Within PET-OMat-S (machine-learned potential), HfZrPtS6 (P3m1, #156) (remark: doubtful: it includes the strain energy of another functional's geometry) is found to have an enthalpy of formation of -1.2 eV atom⁻¹.
NaBaAgHfS4 (P-42c) was studied in LAK (remark: doubtful: it includes the strain energy of another functional's geometry), where its enthalpy of formation equals -1.6 eV atom⁻¹.
Ba6ZnAu (I4/mmm, #139) was studied in DFT-HSE06, where its enthalpy of formation equals -0.2 eV atom⁻¹.
Within optB86b-vdW, Sc5NiAg4 (P4/mmm, #123) (remark: doubtful: it includes the strain energy of another functional's geometry) is found to have an enthalpy of formation of -0.3 eV atom⁻¹.
SrPtGe3 (I4mm, #107) was studied in DFT (LDA) (remark: doubtful: it includes the strain energy of another functional's geometry), where its enthalpy of formation equals -0.7 eV atom⁻¹.
Cd2LaAuTe4 (P2/m, #10) was studied in PET-OMat-S (machine-learned potential), where its enthalpy of formation equals -0.6 eV atom⁻¹.
Within DFT-PBEsol, In2CuTiS4 (Amm2, #38) is found to have an enthalpy of formation of -0.5 eV atom⁻¹.
Within SevenNet-l3i5 (machine-learned potential), YAuSn2S4 (P2/m) is found to have an enthalpy of formation of -0.7 eV atom⁻¹.